Calculated properties

r²SCAN+rVV10 predicts that Cd5Ga2Se8 (I-4m2) has a lattice thermal conductivity along the a axis at 300 K from the Boltzmann transport equation with r2SCAN of 3.09 W/(m·K), a b-axis lattice thermal conductivity at 300 K from the Boltzmann transport equation with r2SCAN of 3.09 W/(m·K), a lattice thermal conductivity along the c axis at 300 K (BTE, r2SCAN) of 3.72 W/(m·K), a thermal-conductivity-weighted median phonon mean free path at 300 K from r2SCAN BTE calculations of 76.5 nm, a r2SCAN-BTE orientationally averaged lattice thermal conductivity at 300 K in the isotopically pure limit of 3.35 W/(m·K) and a r2SCAN BTE 4ph share of heat-carrying phonon scattering at T = 300 K of 16.0 %. r2SCAN gives AgInTeS (I2_12_12_1, #24) a lattice thermal conductivity along the a axis at 300 K from the Boltzmann transport equation with r2SCAN of 0.53 W/(m·K), a b-axis lattice thermal conductivity at 300 K from the Boltzmann transport equation with r2SCAN of 0.73 W/(m·K), a lattice thermal conductivity along the c axis at 300 K (BTE, r2SCAN) of 0.63 W/(m·K), a thermal-conductivity-weighted median phonon mean free path at 300 K from r2SCAN BTE calculations of 13.7 nm, a r2SCAN-BTE orientationally averaged lattice thermal conductivity at 300 K in the isotopically pure limit of 0.63 W/(m·K) and a r2SCAN BTE 4ph share of heat-carrying phonon scattering at T = 300 K of 31.4 %. r2SCAN gives Mn3FeS6 (R-3) (remark: without scattering by electrons or spins; metallic, and in good metals electrons carry most of the heat; the lattice part leaves out scattering by electrons, so may be too high) a lattice thermal conductivity along the a axis at 300 K from the Boltzmann transport equation with r2SCAN of 2.36 W/(m·K), a b-axis lattice thermal conductivity at 300 K from the Boltzmann transport equation with r2SCAN of 2.36 W/(m·K), a lattice thermal conductivity along the c axis at 300 K (BTE, r2SCAN) of 1.63 W/(m·K), a r2SCAN-BTE orientationally averaged lattice thermal conductivity at 300 K in the isotopically pure limit of 2.12 W/(m·K) and a highest principal lattice thermal conductivity (LTC) at 300 K from an r2SCAN phonon BTE calculation of 2.36 W/(m·K). r2SCAN gives BiSbO4 (P-1) a lattice thermal conductivity along the a axis at 300 K from the Boltzmann transport equation with r2SCAN of 2.78 W/(m·K), a b-axis lattice thermal conductivity at 300 K from the Boltzmann transport equation with r2SCAN of 3.01 W/(m·K), a lattice thermal conductivity along the c axis at 300 K (BTE, r2SCAN) of 2.40 W/(m·K), a thermal-conductivity-weighted median phonon mean free path at 300 K from r2SCAN BTE calculations of 34.0 nm, a r2SCAN-BTE orientationally averaged lattice thermal conductivity at 300 K in the isotopically pure limit of 2.70 W/(m·K) and a r2SCAN BTE 4ph share of heat-carrying phonon scattering at T = 300 K of 8.9 %.